DFT results

| Formula | Space group | Case | Functional | Remark | Result |
|---|---|---|---|---|---|
| Ru | No. 194 | lattice vacancy (Vac_Ru), in a larger periodic cell containing 250 sites | GGA-PBEsol | the same calculation in r2SCAN missed its lab check on diffusion in compounds, but not in pure metals | migration barrier in the basal plane 2.46 eV; c-axis migration barrier 2.52 eV |
| ZrHfO4 | No. 7 | Ag interstitial migration, an ordered alloy, path: the lowest for long-range travel along one line, charge +1 | r²SCAN | not checked against measurements | activation barrier for hopping 1.26 eV |